First-principles data

| compound | space group | measured | theory | result |
|---|---|---|---|---|
| RbCuZnS2 | I-4m2 | RbCuZnS2 (tetragonal, I4/mmm): density = 4.34 g/cm³ (X-ray density) | HSEsol | calculated E_g^dir 2.46 eV; mass per unit volume 4.51 g/cm3; E_compound − E_competing phases -3 meV atom⁻¹ |
| CsLuTa2O7 | R3 | - | r2SCAN meta-GGA | net spin moment 0.0 μ_B/atom |